When tBuCOOH adsorbed on dried amorphous SiO2, with strained, exposed Si and 1.4 free OH per nm² (non-dissociative adsorption, θ = 0.69 nm⁻²) is calculated with ωB97M-V//r²SCAN+rVV10 (remark: the same calculation in r2SCAN+rVV10 missed its lab check; one small patch, and a learned potential made the glass; the surface is metastable, as it has a lower form; at best metastable, as a reacted form is lower in r2SCAN+rVV10), the adsorption energy (negative if bound) is -1.66 eV.
When N,N-dimethylsilylamine adsorbed on clean Mo(110) (non-dissociative adsorption, θ = 0.89 nm⁻²) is calculated with vdW-DF2 (remark: the same calculation in r2SCAN+rVV10 missed its lab check; at best metastable, as a reacted form is lower in r2SCAN+rVV10), the adsorption energy (negative if bound) is -1.75 eV.
We ran rev-vdW-DF2//r²SCAN+rVV10 on Sn(NMe2)4 adsorbed on bare Si0.5Ge0.5(100), with buckled dimers (p(2×2)) (non-dissociative adsorption, θ = 0.82 nm⁻²) (remark: the same calculation in r2SCAN+rVV10 missed its lab check; one random arrangement of the alloy; at best metastable, as a reacted form is lower in r2SCAN+rVV10) and found that its adsorption energy (negative if bound) is -1.65 eV.
When Ti(OiPr)4 adsorbed on bare TiN(100) (non-dissociative adsorption, θ = 0.56 nm⁻²) is calculated with vdW-DF2 (remark: the same calculation in r2SCAN+rVV10 missed its lab check), the adsorption energy (negative if bound) is -3.25 eV.
When O2 on fluorinated α-Al2O3(0001), bridging F density 15.3 × 10¹⁴ cm⁻² (non-dissociative adsorption, θ = 0.73 nm⁻²) is calculated with ωB97M-V//r²SCAN+rVV10 (remark: not checked against measurements), the adsorption energy (negative if bound) is -0.10 eV.
When HfF4 adsorbed on H-terminated Si(100)-(2×1) with one H per dimer atom (non-dissociative adsorption, θ = 0.85 nm⁻²) is calculated with r²SCAN+rVV10 (remark: not checked against measurements), the adsorption energy (negative if bound) is -0.61 eV.
When atomic Cl on the hydroxylated (001) face of monoclinic HfO2, 7.6 bridging OH per nm² (surface concentration 0.95E14 cm-2) is calculated with RPBE-D3//r²SCAN+rVV10 (remark: not checked against measurements), the adsorption energy (negative if bound) is -1.13 eV and the ΔE_ads relative to ½ Cl2(g) is 0.17 eV.
We ran vdW-DF2 on Cu(111) with adsorbed TaF5 and no other surface species or termination layer (non-dissociative adsorption, θ = 1.14 nm⁻²) (remark: the same calculation in r2SCAN+rVV10 missed its lab check; counts from the monomer, though the vapour can be largely dimers) and found that its adsorption energy (negative if bound) is -0.31 eV.
We ran rev-vdW-DF2 on Al(EtCp)Cl2 adsorbed on Al-terminated RuAl(100) (remark: this method missed its lab check) and found that its adsorption energy E_ads (negative = bound) is -2.49 eV and its formation energy taking Al(s), CH4(g), HCl(g) and H2(g) as the reference states is 2.23 eV.
We ran ωB97M-V//r²SCAN+rVV10 on Pt(MeCp)Me3 adsorbed on a free monolayer of MoS2, with one top S in 16 missing (non-dissociative adsorption, θ = 0.72 nm⁻²) (remark: not checked against measurements; a bond of the surface opens) and found that its adsorption energy (negative if bound) is -0.80 eV.
When Hf(NEtMe)4 adsorbed on bare C54-TiSi2(001) (non-dissociative adsorption, θ = 0.64 nm⁻²) is calculated with r²SCAN+rVV10 (remark: not checked against measurements; the thin slab distorts; the surface is metastable, as it has a lower form), the adsorption energy (negative if bound) is -2.94 eV.
We ran r²SCAN+rVV10//rev-vdW-DF2 on atomic Cl adsorbed on Ru(0001) precovered with 23.6 B per nm² (1.02 nm² cell) (remark: the same calculation in rev-vdW-DF2 missed its lab check on clean surfaces; the surface itself rearranges; the layer has a lower arrangement that the search missed; the search may have missed a lower arrangement of the layer) and found that its adsorption energy E_ads (negative = bound) is -3.33 eV and its ΔE_ads relative to the clean surface (positive = weaker adsorption) is 0.87 eV.
When H2S adsorbed at the bare (0001) face of β-Si3N4 (non-dissociative adsorption, θ = 0.67 nm⁻²) is calculated with CCSD(T)-corrected RPA+rSE//r²SCAN+rVV10 (remark: not checked against measurements; the surface is metastable, as it has a lower form; at best metastable, as a reacted form is lower in r2SCAN+rVV10), the adsorption energy (negative if bound) is -1.46 eV.
We ran r²SCAN+rVV10 on SiMe4 adsorbed on fluorinated monoclinic ZrO2(-111), with 18.0 F per nm² (non-dissociative adsorption, θ = 0.75 nm⁻²) (remark: not checked against measurements; the surface is metastable, as it has a lower form) and found that its adsorption energy (negative if bound) is -0.43 eV.
We ran rev-vdW-DF2 on C2H4 adsorbed on bare Ir(111) (coverage 0.98 per nm², intact) (remark: the same calculation in r2SCAN+rVV10 missed its lab check) and found that its adsorption energy (negative if bound) is -1.27 eV.
When adsorbed O atom on the bare (110) surface of tungsten (surface concentration 0.88E14 cm-2) is calculated with vdW-DF2 (remark: the same calculation in r2SCAN+rVV10 missed its lab check), the adsorption energy (negative if bound) is -6.87 eV and the ΔE_ads relative to ½ O2(g) is -4.17 eV.